When the (010) surface plane of ordered In0.8Ga0.2P0.2As0.8 (Cm, #8) (thickness t = 8.4 Å) is calculated with LDA (remark: doubtful: it includes the strain energy of another functional's geometry), the surface energy is 0.7 J/m².